[DFT-PBEsol] chromium germanium carbide (10-14) surface (space group P6_3/mmc), spin polarization neglected: work function Φ = 4.15 eV
[r²SCAN+rVV10] Mn2TiGe (110) surface (space group Fm-3m): work function Φ = 4.29 eV
[DFT-r2SCAN] YMn3B2 (11-21) surface (space group P6/mmm): work function Φ = 3.70 eV
[r²SCAN+rVV10] In2Sb2Te3 (space group R-3m), (10-11) surface: work function Φ = 5.18 eV
[DFT-r2SCAN] MoMn (space group Fd-3m), (100) surface: work function Φ = 3.74 eV
[DFT-r2SCAN] LaCoGe2 (001) surface (space group Cmcm): work function Φ = 3.83 eV
[DFT-r2SCAN] Ni5N (100) surface (space group I4/m), spin polarization neglected: work function Φ = 4.64 eV
[DFT-r2SCAN] NbCrAs2 (02-21) surface (space group P-3m1): work function Φ = 4.59 eV
[DFT-r2SCAN] CuCoSe2 (001) surface (space group P-42m): work function Φ = 5.51 eV
[DFT-r2SCAN] Ni2Cu3 (10-10) surface (space group P-3m1): work function Φ = 4.73 eV
[DFT-r2SCAN] Ni3GaSi2 (20-21) surface (space group P6/mmm), spin polarization neglected: work function Φ = 4.99 eV
[DFT-r2SCAN] MnCoGa (10-12) surface (space group P-3m1): work function Φ = 4.29 eV
[DFT-r2SCAN] ε-diiron nitride (0001) surface: work function Φ = 5.19 eV
[DFT-PBEsol] NbMoFeRu3ZnSn (space group P4/nmm), (101) surface: work function Φ = 4.47 eV
[DFT-r2SCAN] Ag6SnF12 (11-20) surface (space group R-3): work function Φ = 6.37 eV
[DFT-r2SCAN] Mn4Co (space group R-3m), (01-15) surface: work function Φ = 4.52 eV
[DFT-r2SCAN] A15 Nb3Ga (111) surface: work function Φ = 3.86 eV
[DFT-PBEsol] LiFe2Mo3N6 (010) surface (space group Cmcm): work function Φ = 3.89 eV
[DFT-r2SCAN] WGe2 (space group Pnma), (113) surface: work function Φ = 4.54 eV
[DFT-r2SCAN] W2Al4Si (31-1) surface (space group P2/m): work function Φ = 4.57 eV
[DFT-r2SCAN] VRu3 (111) surface (space group Pm-3m): work function Φ = 4.77 eV
[DFT-r2SCAN] Ca5Cr3O13 (10-12) surface (space group P6_3/m): work function Φ = 4.63 eV
[DFT-r2SCAN] MnCu2 (001) surface (space group Cmme): work function Φ = 4.34 eV
[DFT-r2SCAN] Nb2V4InSn (space group Pmmn), (011) surface: work function Φ = 4.43 eV
[DFT-r2SCAN] YFe3Si2 (20-21) surface (space group P6/mmm): work function Φ = 3.75 eV
[DFT-r2SCAN] tungsten tetraboride (10-11) surface (space group P6_3/mmc): work function Φ = 5.11 eV
[DFT-PBEsol] CoZn2Sn (100) surface (space group P4_2/mnm), spin polarization neglected: work function Φ = 4.31 eV
[DFT-r2SCAN] Ca2Ni2O5 (space group Pbam), (010) surface: work function Φ = 5.32 eV
[DFT-r2SCAN] MnFeB (100) surface (space group C2/m): work function Φ = 3.92 eV
[DFT-r2SCAN] TaMn (111) surface (space group Pm-3m), spin polarization neglected: work function Φ = 3.78 eV
[DFT-r2SCAN] Fe3Ni (221) surface (space group P4/mmm): work function Φ = 4.18 eV
[DFT-r2SCAN] Ca2MnAl3 (11-23) surface (space group R-3m): work function Φ = 3.44 eV